Calculated properties

Calculations on SrPb$_2$SnTe$_3$S in Pm, #6 with LAK yield a hole effective mass (harmonic mean over directions) of 0.148 m_e. With PBEsol, we obtain for ordered Ta$_{0.5}$Nb$_{0.5}$SiP in Pm, #6 (remark: without LO-TO splitting) a top zone-centre optical mode of 405 cm-1. Calculations on Au$_2$ZnSnS$_4$ in P$\bar{4}$2c, #112 with r2SCAN yield a ΔH$_f$ of -0.3 eV/atom. Measurements on Se0.5Te0.5 (alloy, P3121) find an optical gap of 0.75 eV (approximate, nominal composition, optical absorption). With r2SCAN-L, we obtain for TeSe in P6$_3$mc, #186 a theoretical electronic band gap of 0.0 eV. With vdW-DF-cx, we obtain for LiNbCl$_6$ in R$\bar{3}$, #148 a mean atomic volume of 23 Å³ per atom. With PET-OMAD-S (machine-learned potential), we obtain for Na2Hg2AsP in P-4m2 a ΔH$_f$ of -0.2 eV/atom. Calculations on Pt5Ni4Au in P4/mmm with LDA (remark: doubtful) yield a mean atomic volume of 13 Å³ per atom. Calculations on LaLiCu$_2$Ni$_2$ in P$\bar{3}$m1, #164 with RPA@r2SCAN yield a ΔH$_f$ of 0.0 eV/atom. With PBEsol+U, we obtain for BaMnOsO$_6$ in P312, #149 (-4.5% biaxial strain in (0001), no Poisson relaxation) a maximum local spin moment of 2.919 μ_B. Calculations on C$_8$H$_8$N$_2$O$_2$ in C2/c, #15 (at 1.5 GPa) with r2SCAN+D3(BJ) (remark: doubtful) yield a hole effective mass (harmonic mean over directions) of 2.945 m_e. Calculations on UCuGe in P$\bar{6}$m2, #187 with r2SCAN yield a mean atomic volume of 20 Å³ per atom. Calculations on CsHgN$_3$O$_6$ in R3, #146 (-4.5% biaxial strain in (0001), no Poisson relaxation) with r2SCAN yield a strain energy per atom of 18.43 meV atom⁻¹ and an average of the two in-plane principal stresses (tension taken as positive) of -4.198 GPa.